We ran ωB97M-V//ωB97X-D3(BJ) on bond cleavage in isolated HfF2(OH)2⁻ giving HfF2(OH) + OH⁻ (remark: not checked against measurements; the ion is at best metastable; a dipole-bound anion wouldn't show in this basis) and found that its energy change on dissociation at 0 K is 3.76 eV.
We ran ωB97M-V//ωB97X-D3(BJ) on the gas-phase dissociation BMe(NMe3)⁺ → BMe⁺ + NMe3 (remark: not checked against measurements) and found that its energy change on dissociation at 0 K is 3.99 eV.
When the gas-phase dissociation MoCpH⁺ → MoH⁺ + Cp is calculated with ωB97M-V//ωB97X-D3(BJ) (remark: not checked against measurements), the energy change on dissociation at 0 K is 4.28 eV.
We ran ωB97M-V//ωB97X-D3(BJ) on the gas-phase dissociation MoCl5(NHMe)⁻ → MoCl4(NHMe) + Cl⁻ (remark: not checked against measurements; far from the other functionals) and found that its energy change on dissociation at 0 K is 2.00 eV.
When the P + O⁻ dissociation channel of gas-phase PO⁻ is calculated with ωB97M-V//ωB97X-D3(BJ) (remark: not checked against measurements), the energy change on dissociation at 0 K is 5.81 eV.
We ran ωB97M-V//ωB97X-D3(BJ) on loss of O⁺ from gas-phase NbO(OH)3⁺ leaving neutral Nb(OH)3 (remark: not checked against measurements; a ground state's spin is unsure) and found that its energy change on dissociation at 0 K is 11.14 eV.
We ran ωB97M-V//ωB97X-D3(BJ) on the gas-phase dissociation InMe2(PH3)⁻ (in loosely held pieces) → InMe(PH3)⁻ + CH3 (remark: not checked against measurements) and found that its energy change on dissociation at 0 K is 2.32 eV.
We ran ωB97M-V//ωB97X-D3(BJ) on gas-phase elimination of an atomic oxygen anion from ZrOF⁻ to leave ZrF (remark: not checked against measurements; a ground state's spin is unsure) and found that its energy change on dissociation at 0 K is 7.53 eV.
When the gas-phase dissociation As(vinyl)⁻ → As⁻ + C2H3 is calculated with ωB97M-V//ωB97X-D3(BJ) (remark: not checked against measurements), the energy change on dissociation at 0 K is 3.11 eV.
When the gas-phase dissociation HfCl3(NSi2H6)⁺ → HfCl2(NSi2H6) + Cl⁺ is calculated with ωB97M-V//ωB97X-D3(BJ) (remark: not checked against measurements), the energy change on dissociation at 0 K is 8.76 eV.
We ran ωB97M-V//ωB97X-D3(BJ) on the gas-phase dissociation NCO⁺ → CO + N⁺ (parent molecule: the neutral radical of the isocyanato ligand) (remark: not checked against measurements) and found that its energy change on dissociation at 0 K is 5.36 eV.
When the gas-phase dissociation AlCl3(NCMe)⁻ → AlCl2(NCMe) + Cl⁻ (NCMe: acetonitrile) is calculated with ωB97M-V//ωB97X-D3(BJ) (remark: not checked against measurements), the energy change on dissociation at 0 K is 3.07 eV.
When the gas-phase dissociation Re(O)Me⁻ → ReO + CH3⁻ is calculated with ωB97M-V//ωB97X-D3(BJ) (remark: not checked against measurements; a ground state's spin is unsure; lacks the spin-orbit correction), the energy change on dissociation at 0 K is 4.39 eV.
We ran ωB97M-V//ωB97X-D3(BJ) on the gas-phase dissociation BCl(NMe2)2⁺ → BCl(NMe2)⁺ + NMe2 (remark: not checked against measurements) and found that its energy change on dissociation at 0 K is 3.13 eV.
When the gas-phase dissociation Al(OiPr)⁺ → Al + OiPr⁺ (rearranged) is calculated with ωB97M-V//ωB97X-D3(BJ) (remark: not checked against measurements), the energy change on dissociation at 0 K is 2.04 eV.
When the gas-phase dissociation TiFCl2⁻ → TiCl2 + F⁻ is calculated with ωB97M-V//ωB97X-D3(BJ) (remark: not checked against measurements), the energy change on dissociation at 0 K is 4.48 eV.